Calculated properties

rev-vdW-DF2//r2SCAN+rVV10 run on amorphous HfO2 film surface with an areal OH density of 6.7/nm², p-toluidine adsorbed, 1.19 nm² cell (remark: not checked against measurements; one patch of a glass that a learned potential made) finished: molecular adsorption energy (negative if bound) = -1.30 eV
optB88-vdW//r2SCAN+rVV10 run on clean (111) surface of copper, methoxo(methyl)bis(methylcyclopentadienyl)hafnium adsorbed on a full inhibitor layer of acetylacetone (enol) (bound by Hacac → C5H7O2* + ½ H2; 2.7 per nm²), 1.48 nm² cell (remark: not checked against measurements; the inhibitors move aside, over an unknown barrier) finished: molecular adsorption energy (negative if bound) = -0.83 eV
r2SCAN+rVV10 run on clean (110) surface of molybdenum, Mo(CO)6 adsorbed on a full inhibitor layer of methanesulfonic acid (bound by MeSO3H → CH3SO3* + ½ H2; 5.9 per nm²), less one molecule per cell,, 1.54 nm² cell (remark: not checked against measurements; the reference layer relaxed to a lower form) finished: molecular adsorption energy (negative if bound) = -0.46 eV
r2SCAN+rVV10 run on clean (0001) surface of ruthenium, tetrakis(ethylmethylamido)hafnium adsorbed on a full inhibitor layer of butanethiol (bound by BuSH → C4H9S* + ½ H2; 5.7 per nm²), 1.57 nm² cell (remark: not checked against measurements) finished: molecular adsorption energy (negative if bound) = -0.68 eV